Within vdW-DF2, Al2NP [No. 156] (+1% equibiaxial strain in (0001)) is found to have a calculated min. direct gap of 0.224 eV.

Al2GaN3 [No. 36] was studied in PET-OMAD-S (machine-learned potential), where its Hill-averaged shear modulus GH equals 108.4 GPa, its isotropic Young's modulus in the Voigt–Reuss–Hill (VRH) scheme equals 273.5 GPa, its Voigt-Reuss-Hill Poisson ratio ν_VRH equals 0.261, its HV (empirical estimate) equals 16.37 GPa, its longitudinal sound speed in the polycrystalline material equals 8.879 km/s and its polycrystalline shear wave velocity equals 5.046 km/s.

Experimentally, Al2BaO4 (P63) has a band gap of 5.8 eV (approximate). Within B1WC, high-temperature hexagonal Al2BaO4 is found to have a calculated bandgap energy of 5.51 eV.

C5CrSi3Ti [No. 156] (-0.5% equibiaxial strain in (0001)) was studied in CHGNet 0.3.0 (machine-learned potential) (remark: without LO-TO splitting), where its highest-frequency Γ mode without LO–TO splitting equals 800 cm^-1.

AsGa5N2P2 [No. 160] was studied in HSE06, where its calculated bandgap energy equals 0.00 eV.

Within r²SCAN, Ta2MnRu [Fm-3m] is found to have a length of lattice vector a of 6.207 Å, a ρ_calc of 14.39 g/cm^3 and an average nearest-neighbor distance of 2.688 Å.

Within r²SCAN+rVV10, FeRu3Si4 [No. 229] (remark: doubtful: it includes the strain energy of another functional's geometry) is found to have a ΔE_mix vs. Pm-3m FeSi and Pm-3m RuSi of 53.00 meV per atom.

Within r²SCAN, AsB3N2 [No. 156] (2 GPa) is found to have a length of lattice vector a of 2.839 Å, a cell length c of 7.077 Å, a ρ_calc of 4.550 g/cm^3, an average nearest-neighbor distance of 1.630 Å, a minimum distance from As to its nearest neighbors of 1.888 Å and a longest As–neighbour distance in the first coordination sphere of 2.060 Å.

Within HSE06, CuGe3Sr [No. 107] is found to have a density of electronic states g(E) within roughly 0.2 eV on either side of the Fermi level of 0.193 states/eV per atom.

Within r²SCAN, ordered CdS0.25Te0.75 [No. 121] (remark: doubtful) is found to have a low-frequency dielectric constant of 10.7.

Within r²SCAN, B11 AgTi [No. 129] is found to have a lowest Γ-point phonon frequency excluding acoustic modes (imaginary reported as negative) of 90.64 cm^-1.

As2Se3 [No. 164] (+2.4% equibiaxial strain in (0001)) was studied in rVV10, where its lowest Γ-point phonon frequency excluding acoustic modes (imaginary reported as negative) equals -47.07 cm^-1.